| Formula | Symmetry | Case | Functional | Result |
|---|---|---|---|---|
| CeRhSb | Pnma, orthorhombic | - | r²SCAN | mass per unit volume 8.95 g/cc; E_hull (compound itself excluded from the hull) -34 meV/atom; energy of cohesion 5.07 eV atom⁻¹; total DOS at the Fermi energy 0.98 per eV per atom |
| Pd6Ga2P | P-62m, hexagonal | - | BEEF-vdW | mean atomic volume 15.2 Å³ per atom |
| K3BS3 | P21/c, monoclinic | - | r²SCAN+rVV10 | total magnetic moment per atom 0.00 μB/atom |
| YRhSi3 | I4mm | (100) surface | r²SCAN | WF 4.13 eV |
| GaSb, doped with 10^18.6 cm⁻³ Zn and 10^17.55 cm⁻³ Te, grown at 400 °C with anion share 1 and 10^−1 bar of hydrogen, annealed at 400 °C | - | - | VASP (PBEsol with hybrid band edges) | log₁₀ of the free-hole density nh in cm⁻³ 18.56; log10 of the compensating charge concentration in cm⁻³ 17.45; log₁₀ of the solute saturation concentration in cm⁻³ 20.21; dopant chemical potential relative to saturation -0.217 eV |
| ZrCoNiSi2 | P4/nmm | interstitial H | r²SCAN | binding energy of an extra hydrogen atom to the host lattice -0.61 eV; effective volume of one added hydrogen atom 2.0 Å³; difference in total cell magnetic moment (with minus without one interstitial H atom) 0.00 Bohr magnetons |
| niobium oxide dichloride(100) slab | C2, monoclinic | - | r²SCAN+rVV10 | ionization potential (IP) 6.28 eV |
| Te4O9 | R-3, rhombohedral | - | r²SCAN+D4 | exfoliation energy per unit area 28.8 meV Å⁻²; E_exf (no vdW term) 14.7 meV Å⁻² |